DFT results

At the MACE-MPA-0 (machine-learned potential) level, t-ZrO2 ((001) plane strained biaxially by +3%, remaining dimensions unchanged) shows a strain energy of 33.13 meV atom⁻¹ and a direction-averaged in-plane stress σip (positive for tension) of 14.28 GPa.